DFT results

r²SCAN gives LuHf3Pd4 (Cm) an average distance from Lu to its 7 nearest neighbors of 2.867 angstrom and an average distance from Hf to its 7 nearest neighbors of 2.828 angstrom.
r²SCAN predicts that CsLuScF7 (Amm2) has an average distance from Lu to its 7 nearest neighbors of 2.178 angstrom.